Calculated properties

HfTiZn₂ (P4/mmm, #123) | DFT (r2SCAN) | reflectivity for light of wavelength 450 nm: 49 % | reflectivity for light of wavelength 550 nm: 54 % | reflectivity for light of wavelength 633 nm: 58 % | reflectivity for light of wavelength 650 nm: 58 %
CaGaSi (P-6m2, #187) | DFT (r2SCAN) | mean atomic volume: 21.4 Å³ per atom